When HfZrCu (space group Fmmm) is calculated with r2SCAN (remark: the magnetic order is undecided), the net spin moment is 0.05 μB/atom.